DFT results

| Formula | Theory | Result |
|---|---|---|
| Ir(001) on AlF3(01−12) (rhombohedral trifluoride structure) | r2SCAN+rVV10 with HSE06 band edges | Schottky barrier height for electrons 2.59 eV |
| marcasite-type CuSe2(010) grown on monoclinic Ta2O5(100) | r2SCAN+rVV10 | shortest nearest-neighbour distance across the interface 2.94 Å; interface dipole Δ -0.56 eV |